substitutional Co on the Al site at the Σ3 (112)[1-10] symmetric tilt grain boundary of CsCl-type IrAl, substituted for the most compressed Al atom, one solute atom per 0.88 nm² of grain boundary by r2SCAN (remark: not checked against measurements) -> segregation energy from a substitutional site in bulk IrAl (negative if bound) 0.25 eV